DFT results

At the DFT-PBEsol level, O-deficient orthorhombic Pca2_1 ZrO2 with uncompensated vacancies on 3.12% of the O sites ((111)-oriented film under +2% in-plane biaxial strain, Zr32O62 cell, homogeneous polarization reversal in which the polar layers become spacers and the spacers become polar) (remark: the same calculation in r2SCAN+rVV10 missed its lab check; real films switch at far lower fields) shows an intrinsic coercive field for forward switching, from the steepest slope of the energy path of 8.7 MV/cm and an intrinsic coercive field from the maximum slope of the switching path, backward of 4.9 MV/cm.
At the DFT (LDA) level, polar orthorhombic HfO2 (space group Pca2_1) with 3.12% of the cations replaced by Si and 3.12% by Ti (stress-free, single Hf30SiTiO64 special quasirandom structure, collective polarization reversal through the Pbcm intermediate with oxygen crossing the cation planes) (remark: the same calculation in r2SCAN+rVV10 missed its lab check; real films switch at far lower fields) shows an intrinsic coercive field for forward switching, from the steepest slope of the energy path of 20.4 MV/cm and an intrinsic coercive field from the maximum slope of the switching path, backward of 23.2 MV/cm.
According to DFT-r2SCAN, polar orthorhombic HfO2 (space group Pca2_1) with 3.12% of the cations replaced by La and 3.12% by V (σ = 0, Hf30LaVO64 SQS (one configuration), homogeneous P reversal through P4_2/nmc) (remark: the same calculation in r2SCAN+rVV10 missed its lab check; the tetragonal structure is distorted; real films switch at far lower fields) has an intrinsic coercive field for forward switching, from the steepest slope of the energy path of 17.7 MV/cm and an intrinsic coercive field from the maximum slope of the switching path, backward of 13.3 MV/cm.
At the DFT-r2SCAN level, Ti-substituted Pca2₁ HfO2, 12.5% of cation sites ((111) film, 0% biaxial strain, Hf28Ti4O64 SQS cell, homogeneous polarization switching via the tetragonal phase) (remark: the same calculation in r2SCAN+rVV10 missed its lab check; the tetragonal structure is distorted; real films switch at far lower fields) shows an intrinsic coercive field for forward switching, from the steepest slope of the energy path of 21.3 MV/cm and an intrinsic coercive field from the maximum slope of the switching path, backward of 9.6 MV/cm.
At the DFT-PBEsol level, polar orthorhombic (Pca21) ZrO2 with S on 1.56% of the anion sites (zero stress, Zr32O63S supercell, homogeneous switching with the polar and spacer layers exchanging roles) (remark: the same calculation in r2SCAN+rVV10 missed its lab check; the saddle didn't fully converge; real films switch at far lower fields) shows an intrinsic coercive field for forward switching, from the steepest slope of the energy path of 10.6 MV/cm and an intrinsic coercive field from the maximum slope of the switching path, backward of 8.4 MV/cm.
At the DFT (LDA) level, polar orthorhombic (Pca21) HfO2 with Ti on 6.25% of the cation sites ((111) film at -2% biaxial strain, one quasi-random Hf30Ti2O64 cell, uniform polarization reversal with oxygen crossing the cation planes, through Pbcm) (remark: the same calculation in r2SCAN+rVV10 missed its lab check; real films switch at far lower fields) shows an intrinsic coercive field for forward switching, from the steepest slope of the energy path of 18.4 MV/cm and an intrinsic coercive field from the maximum slope of the switching path, backward of 17.3 MV/cm.
At the DFT-r2SCAN level, Pca2₁ Hf0.5Zr0.5O2 with 12.5% Tm on cation sites, compensated by vacancies on 3.12% of O sites (stress-free, single Hf14Zr14Tm4O62 special quasirandom structure, collective polarization reversal through the Pbcm intermediate with oxygen crossing the cation planes) (remark: the same calculation in r2SCAN+rVV10 missed its lab check; real films switch at far lower fields) shows an intrinsic coercive field for forward switching, from the steepest slope of the energy path of 23.6 MV/cm and an intrinsic coercive field from the maximum slope of the switching path, backward of 29.3 MV/cm.
At the r2SCAN+rVV10 level, polar orthorhombic (Pca21) HfO2 with Mg on 6.25% of the cation sites and Nb on 12.5% of the cation sites (stress-free, one quasi-random Hf26Nb4Mg2O64 cell, uniform polarization reversal through the tetragonal structure) (remark: this method missed its lab check; the tetragonal structure is distorted; real films switch at far lower fields) shows an intrinsic coercive field for forward switching, from the steepest slope of the energy path of 12.5 MV/cm and an intrinsic coercive field from the maximum slope of the switching path, backward of 14.0 MV/cm.
At the DFT-PBEsol level, Pca2₁ Hf0.25Zr0.75O2 with 6.25% Ca on cation sites, compensated by vacancies on 3.12% of O sites (zero external stress, one special quasi-random Zr23Hf7Ca2O62 cell, domain-wall-free switching with interchange of the spacer and polar layers) (remark: the same calculation in r2SCAN+rVV10 missed its lab check; real films switch at far lower fields) shows an intrinsic coercive field for forward switching, from the steepest slope of the energy path of 7.8 MV/cm and an intrinsic coercive field from the maximum slope of the switching path, backward of 2.4 MV/cm.
According to DFT-r2SCAN, polar orthorhombic HfO2 (space group Pca2_1) with 3.12% of the cations replaced by Mg and 3.12% by Mo (stress-free, single Hf30MgMoO64 special quasirandom structure, collective polarization reversal through the Pbcm intermediate with oxygen crossing the cation planes) (remark: the same calculation in r2SCAN+rVV10 missed its lab check; real films switch at far lower fields) has an intrinsic coercive field for forward switching, from the steepest slope of the energy path of 18.7 MV/cm and an intrinsic coercive field from the maximum slope of the switching path, backward of 18.9 MV/cm.
At the DFT-r2SCAN level, wurtzite ZnO:Ga with 8.33% cation-site substitution and 4.17% of cation sites vacant for charge compensation (stress-free, single Zn42Ga4O48 special quasirandom structure, collective polarization reversal through the hexagonal-BN-like intermediate) (remark: the same calculation in r2SCAN+rVV10 missed its lab check; real films switch at far lower fields) shows an intrinsic coercive field for forward switching, from the steepest slope of the energy path of 16.9 MV/cm and an intrinsic coercive field from the maximum slope of the switching path, backward of 15.6 MV/cm.
At the DFT-PBEsol level, polar orthorhombic Hf0.5Zr0.5O2 (space group Pca2_1) with 3.12% of the cations replaced by Sr and 6.25% by Ta (stress-free, single Zr15Hf14Ta2SrO64 special quasirandom structure, collective polarization reversal through the Pbcm intermediate with oxygen crossing the cation planes) (remark: the same calculation in r2SCAN+rVV10 missed its lab check; real films switch at far lower fields) shows an intrinsic coercive field for forward switching, from the steepest slope of the energy path of 16.8 MV/cm and an intrinsic coercive field from the maximum slope of the switching path, backward of 17.6 MV/cm.
At the DFT-r2SCAN level, Ce-substituted Pca2₁ Hf0.5Zr0.5O2, 6.25% of cation sites ((001) thin film, in-plane biaxial strain +3%, one Hf15Zr15Ce2O64 quasirandom supercell, homogeneous ferroelectric switching along the polar/spacer layer-exchange path) (remark: the same calculation in r2SCAN+rVV10 missed its lab check; real films switch at far lower fields) shows an intrinsic coercive field for forward switching, from the steepest slope of the energy path of 23.6 MV/cm and an intrinsic coercive field from the maximum slope of the switching path, backward of 36.0 MV/cm.
At the DFT (LDA) level, (Mg, Si)-codoped w-GaN with Mg on 8.33% and Si on 8.33% of cation sites (film orientation (0001), biaxial strain +2%, one Ga40Mg4Si4N48 SQS, switching path: uniform, via layered hexagonal) (remark: the same calculation in r2SCAN+rVV10 missed its lab check; real films switch at far lower fields) shows an intrinsic coercive field for forward switching, from the steepest slope of the energy path of 35.9 MV/cm and an intrinsic coercive field from the maximum slope of the switching path, backward of 34.7 MV/cm.
According to r2SCAN+rVV10, (Li, Sc)-codoped w-ZnO with Li on 8.33% and Sc on 8.33% of cation sites (stress-free, single Zn40Li4Sc4O48 special quasirandom structure, collective polarization reversal through the hexagonal-BN-like intermediate) (remark: this method missed its lab check; real films switch at far lower fields) has an intrinsic coercive field for forward switching, from the steepest slope of the energy path of 9.2 MV/cm and an intrinsic coercive field from the maximum slope of the switching path, backward of 8.3 MV/cm.